With DD-PBE0 on HSE06 geometries, we obtain for the oxygen-oxygen pair (O_i–O_i) in monoclinic hafnium(IV) oxide (charge -1, spin 1/2, about C1 symmetry, nucleus: Hf with 7 O at 2.05 to 2.25 Å, 3.02 Å from the atom with the most spin) (remark: this charge is never the stable one; the isotropic part lacks core polarization) a ¹⁷⁷Hf isotropic hyperfine parameter a_iso of -11.0 MHz and a dipolar ¹⁷⁷Hf hyperfine coupling constant T (A∥ = a_iso + 2T) of -0.37 MHz.